Simulation summary

## ScAuC (P6_3mc)
DFT (r2SCAN) results
E_form: 0.02 eV/atom